Q: What does r²SCAN give for Ti5ZnHgN4 (space group P3m1, no. 156)?
A: The magnetization M is 0.00 Bohr magnetons per atom.

Task: estimate the r²SCAN result for Ni3La4O10 (001) (space group Cmce, no. 64).
Answer: WF 5.01 eV

Task: estimate the r²SCAN result for the (010) surface of K2CdZnP2 (space group Pmmn).
Answer: IP 0.95 eV

Task: estimate the HSE06 result for Nb5Ga23BePO48 (space group P1, no. 1).
Answer: theoretical energy band gap 1.87 eV